First-principles data

transition-state theory on r²SCAN+rVV10 gives the reaction O-H* + BuCCH → O-(BuCCH·H)* (BuCCH = 1-hexyne) on methylated amorphous SiO2 as a model for SiOCH, with 2.8 Si–CH3 nm⁻² and 1.4 OH nm⁻² (lateral cell area 1.45 nm², under 10 Pa of gas) (remark: this method missed its lab check on sticking probabilities; one patch of a glass that a learned potential made; the slab may have a lower form) an Arrhenius activation energy of the reaction from the adsorbed state at 250 °C of 1.91 eV, a log10 of the prefactor of the reaction from the adsorbed state in s⁻¹ at 250 °C of 12.0, a base-10 logarithm of the unimolecular rate constant from the adsorbed state in s⁻¹ at 250 °C of -6.4, a log k_b (base 10, backward reaction, s⁻¹) at 250 °C of -14.2 and a log10 of the reactive uptake coefficient at 250 °C of -17.2. transition-state theory on optB88-vdW//r²SCAN+rVV10 predicts that the reaction [CH3O3S]* + Ru(tmm)(CO)3 → [CH3O3S]Ru(tmm)(CO)2* + CO (Ru(tmm)(CO)3 = tricarbonyl(trimethylenemethane)ruthenium) at a full inhibitor layer of methanesulfonic acid (bound by MeSO3H + NH2* → CH3SO3* + NH3; 3.4 per nm²), less one molecule per cell, on NH2/NH-terminated amorphous Si3N4 (4.3 NH2/nm², 4.3 NH/nm²) (lateral cell area 1.16 nm², under 10 Pa of gas) (remark: not checked against measurements; an unconfirmed saddle; its edge-sharing tetrahedra may be unusually reactive; one patch of a glass that a learned potential made; the slab has a lower form; with estimated vibrations) has an Arrhenius activation energy of the reaction from the adsorbed state at 250 °C of 1.86 eV, a base-10 logarithm of the unimolecular rate constant from the adsorbed state in s⁻¹ at 250 °C of -4.4, a log k_b (base 10, backward reaction, s⁻¹) at 250 °C of 8.1 and a log10 of the reactive uptake coefficient at 250 °C of -15.0. transition-state theory on optB88-vdW//r²SCAN+rVV10 predicts that the reaction [C6H13S]* + MoCl5 → Cl* + [C6H13S]MoCl4 at a full inhibitor layer of hexanethiol (bound by HexSH + OH* → C6H13S* + H2O; 4.5 per nm²) on amorphous Al2O3 with 7.2 OH per 100 Å² of surface (lateral cell area 1.11 nm², under 10 Pa of gas) (remark: not checked against measurements; from a constrained structure, not a true saddle; one patch of a glass that a learned potential made; the slab has a lower form; the top may be a constrained point on the way into the layer; with estimated vibrations) has an Arrhenius activation energy of the reaction from the adsorbed state at 400 °C of 0.78 eV, a base-10 logarithm of the unimolecular rate constant from the adsorbed state in s⁻¹ at 400 °C of 4.5 and a log10 of the reactive uptake coefficient at 400 °C of -7.8. transition-state theory on rev-vdW-DF2//r²SCAN+rVV10 gives the reaction Ru(C6H6)(chd) → C12H13Ru* + H* (by C-H scission; Ru(C6H6)(chd) = (benzene)(1,3-cyclohexadiene)ruthenium) at a full inhibitor layer of bis(dimethylamino)dimethylsilane (bound by SiMe2(NMe2)2 → SiC6H17N2* + ½ H2; 1.9 per nm²), less one molecule per cell, on bare ruthenium(0001) (lateral cell area 1.57 nm², under 10 Pa of gas) (remark: not checked against measurements; a higher saddle may lie on the way; with estimated vibrations) an Arrhenius activation energy of the reaction from the adsorbed state at 250 °C of 0.19 eV, a base-10 logarithm of the unimolecular rate constant from the adsorbed state in s⁻¹ at 250 °C of 11.3, a log k_b (base 10, backward reaction, s⁻¹) at 250 °C of 7.4 and a log10 of the reactive uptake coefficient at 250 °C of 0.0. transition-state theory on optB88-vdW//r²SCAN+rVV10 predicts that the reaction O-H* + Hf(MeCp)2Me2 → O-Hf(MeCp)2Me* + CH4 (Hf(MeCp)2Me2 = dimethylbis(methylcyclopentadienyl)hafnium) on amorphous HfO2 with 6.7 OH per 100 Å² of surface (lateral cell area 1.19 nm², under 10 Pa of gas) (remark: r2SCAN+rVV10 missed its lab check on sticking probabilities; a higher saddle may lie on the way; an approximate top, which may be no true saddle; crowded by its periodic images; one patch of a glass that a learned potential made) has an Arrhenius activation energy of the reaction from the adsorbed state at 250 °C of 0.88 eV and a base-10 logarithm of the unimolecular rate constant from the adsorbed state in s⁻¹ at 250 °C of 2.6. transition-state theory on rev-vdW-DF2//r²SCAN+rVV10 gives the reaction Ru(tmm)(CO)3 → Ru(tmm)(CO)2* + CO* (Ru(tmm)(CO)3 = tricarbonyl(trimethylenemethane)ruthenium) at a full inhibitor layer of acetic acid (bound by AcOH → C2H3O2* + ½ H2; 7.4 per nm²), less one molecule per cell, on bare W(110) (1.48 nm² cell, gas at 10 Pa) (remark: not checked against measurements; a lower path may exist; an unconfirmed saddle; the inhibitors move aside, over an unknown barrier; with estimated vibrations) an Arrhenius activation energy of the reaction from the adsorbed state at 250 °C of 2.19 eV, a base-10 logarithm of the unimolecular rate constant from the adsorbed state in s⁻¹ at 250 °C of -10.7, a log k_b (base 10, backward reaction, s⁻¹) at 250 °C of -8.2 and a log10 of the reactive uptake coefficient at 250 °C of -26.9. transition-state theory on r²SCAN+rVV10 gives the reaction C6H9* + H2O → hexyne + OH* at a full inhibitor layer of 3-hexyne (bound by hexyne → C6H9* + ½ H2; 2.8 per nm²) on TiN(100) (clean surface) (lateral cell area 1.78 nm², under 10 Pa of gas) (remark: this method missed its lab check on layers' densities and losses) an Arrhenius activation energy of the reaction from the adsorbed state at 250 °C of 0.50 eV, a log10 of the prefactor of the reaction from the adsorbed state in s⁻¹ at 250 °C of 12.9, a base-10 logarithm of the unimolecular rate constant from the adsorbed state in s⁻¹ at 250 °C of 8.0, a log k_b (base 10, backward reaction, s⁻¹) at 250 °C of 5.0, an Arrhenius desorption energy E_des of the gaseous product, T = 250 °C of 1.14 eV and a log10 A (s⁻¹) for desorption of the gaseous product at 250 °C of 18.1.